Calculated properties

Formula, System, Functional, Remark, "Binding energy of both co-adsorbed molecules before reaction, negative if bound [eV]", E_rxn (separated products vs. separated reactants) [eV], "Reaction energy at the most stable site found, from separated reactants to separated products [eV]", Reaction energy excluding product desorption (separated reactants to adsorbed products) [eV], Total desorption energy of the two gaseous products [eV]
α-cristobalite SiO2(101) with 4.9 single silanols per nm², "reaction O-WCl4* + H2O + H2O → O-WCl3(OH)* + HCl + H2O (co-reactant's ligand exchange; following O-H* + WCl5 → O-WCl4* + HCl; the grafted W is bonded to one O and one OH of the surface), 1.63 nm² cell", HSE06-D3(BJ)//r2SCAN+rVV10, not checked against measurements, -2.10, 0.07, -0.07, -0.74, 0.81